First-principles data

Compound	Space group	Case	Functional	Remark	Result
spinel Ni₃O₄	-	-	PBE+U	-	density of states within about 0.4 eV of the Fermi energy 0.552 states/eV per atom
InGa4As5	R3m	-	PET-OMat-S (machine-learned potential)	-	B_0 56 GPa
PbSnGe₂	R3m	under uniaxial strain of -0.5% in the [0001] direction	RPBE	-	volume per atom 33 Å3/atom
half-Heusler TaFeSb	F-43m	+3% uniaxial strain along [110]	GGA-PBE	doubtful	hole conductivity effective mass (directional harmonic mean) 0.954 m0
TaNb2C3	Immm	-1% biaxial strain in the (001) plane	r²SCAN	-	calculated VBM–CBM gap 0.0 eV
NiAuO₂	P-4m2	-	GGA-PBEsol	-	cell length a 2.918 Å; c 11.08 Å; D_calc 10.12 g/cm3; mean NN distance 1.980 Å; shortest Au nearest-neighbour distance 2.145 Å; d_max from Au to its first coordination shell 2.153 Å
GaAlCo₂	Fm-3m	same cell size and shape as Co₂MnGa	r²SCAN	-	net spin moment 0.1 μB per atom
CaF2-type CoSi₂	-	under uniaxial strain of +1.2% in the [111] direction	GGA-PBEsol	-	lowest ω_opt(Γ) (< 0 if imaginary) 332.9 cm-1
CdZn3Te4	P3m1	-	GGA-PBEsol	-	hole conductivity effective mass (directional harmonic mean) 0.200 m0
InB₄P₅	Cm	-	GGA-PBEsol	-	volume per atom 14 Å3/atom
BiNi₂Y₅	I4/mcm	(001)-plane biaxial strain: +2.4%	PW91	doubtful: the average over energy may be far from the value at the Fermi level itself, and can even change the other way	density of states within about 0.4 eV of the Fermi energy 1.018 states/eV per atom
FeSi-type RuSi	P2₁3	pressurized to 3 GPa	GGA-PBEsol	-	volume per atom 13 Å3/atom
Pt₆SbP	I4mm	-	GGA-PBE	-	calculated VBM–CBM gap 0.0 eV
NbVO₄	Pc	-	SevenNet-0 (machine-learned potential)	-	volume per atom 12 Å3/atom
RbBr	F-43m	-	revPBE+D3(BJ)	-	energy relative to the rock-salt phase 162.3 meV per atom
Ni₂Pd₃PtSi₃	Amm2	under uniaxial strain of +1% in the [001] direction	GGA-PBEsol	-	d_max from Pt to its first coordination shell 2.437 Å; average strain perpendicular to the loading direction -0.380 %
HfO₂	-	2D sheet	GGA-PBEsol	-	electron affinity (EA) 3.0 eV
PdPt₄	C2/m	(001)-plane biaxial strain: +0.5%	GGA-PBEsol	-	cell length a 9.217 Å; cell length b 2.777 Å; c 6.752 Å; D_calc 19.67 g/cm3; mean NN distance 2.745 Å; shortest Pt nearest-neighbour distance 2.730 Å
VZrSiGe	Pmm2	pressurized to 2.5 GPa	GGA-PBE	-	density of states within about 0.2 eV of the Fermi energy 0.537 states/eV per atom
Ga₂InSc₃N₆	C2/c	-	LAK	doubtful	m_e* 0.64 m0
FeLiC₂O₆	R32	under uniaxial strain of -0.75% in the [0001] direction	GGA-PBE	-	maximum local spin moment 4.024 Bohr magnetons; E(ε) − E(0) 0.315 meV per atom; σ (uniaxial, tension positive) -0.873 GPa
NbBiTe₄	Imma	+1% biaxial (010) strain at constant perpendicular cell length	optB88-vdW	-	E(ε) − E(0) 1.354 meV per atom; direction-averaged in-plane stress σ_ip (positive for tension) 0.602 GPa
NbTaAl₂O₈	Cm	-	WC	-	lowest ω_opt(Γ) (< 0 if imaginary) 106.8 cm-1
Al₂NP	P3m1	(0001)-plane biaxial strain: +2.4%	HSE	-	calculated E_g^dir 0.395 eV
CoFeSi₄	R-3m	-	MACE-MPA-0 (machine-learned potential)	-	volume per atom 13 Å3/atom
ZrS2	-	sheet, +1.5% uniaxial strain along a shortest lattice vector	DFT-LDA	-	electron affinity (EA) 5.5 eV
Ti₅TlS₈	C2/m	+2.4% biaxial (001) strain at constant perpendicular cell length	r²SCAN	-	E(ε) − E(0) 8.842 meV per atom; direction-averaged in-plane stress σ_ip (positive for tension) 3.311 GPa
Ti2Si3C5	R3m	+3% biaxial strain in the (0001) plane, other dimensions held	GGA-PBE	doubtful	m_e* 0.98 m0
RuV₂IrO₆	R3	-	PET-OMat-S (machine-learned potential)	-	modulus of rigidity (Hill average) 40.62 GPa; Young's modulus E in the Hill approximation 114.4 GPa; C11 230.8 GPa; C12 200.0 GPa; C13 193.3 GPa; C33 238.2 GPa
Hg₂AsI	R3m	-	PET-MAD-S 1.6 (machine-learned potential)	-	lowest ω_opt(Γ) (< 0 if imaginary) 14.14 cm-1
VMoN2	P-3m1	-3% biaxial strain in the (0001) plane	DFT-LDA	-	density of states within about 0.2 eV of the Fermi energy 0.431 states/eV per atom; average Fermi velocity 5.458 10⁵ m/s
AuCoAs₂S₂	P2₁	(010)-plane biaxial strain: +3%	GGA-PBE	-	d_max from As to its first coordination shell 2.698 Å; out-of-plane strain ε_⊥ for the (010) orientation -2.049 %